Simulation summary

r2SCAN+SOC gives V5RuGe2 [P-4m2] (-2.4% uniaxial strain along [100], other dimensions held) a calculated bandgap energy of 0.00 eV.